Calculated properties

amorphous Ga-Zn-O with Ga:Zn = 1:5, Zn atom (bonded to 4 O; 3.79 Å from the defect) at an O vacancy (charge +2; the missing O was bonded to 4 Zn; nearest metals Zn at 2.1 Å, Zn at 2.4 Å, Zn at 2.6 Å, Zn at 3.0 Å and Ga at 3.2 Å)
functional: LAK on r2SCAN geometries
remark: such values missed their lab check; a learned potential made the glass; includes a lasting rearrangement of the glass
nuclear quadrupole coupling constant C_Q of ⁶⁷Zn: -34.1 MHz

amorphous In-Zn-O with In:Zn = 1:5, Zn atom (bonded to 4 O at 2.00 to 2.15 Å), defect-free quenched configuration #6
functional: LAK on r2SCAN geometries
remark: such values missed their lab check; a learned potential made the glass
nuclear quadrupole coupling constant C_Q of ⁶⁷Zn: 15.1 MHz